Task: estimate the DFT-PBE result for antiperovskite manganese copper nitride (space group Pm-3m).
Answer: average volume per atom 11 A^3/atom